Calculated properties

According to r²SCAN, bcc Mo(211) slab with one F adsorbate atom per surface supercell (slab cell with in-plane area A = 146 Å^2) has an average interfacial Mo-F bond length (added atoms to substrate) of 2.10 Å.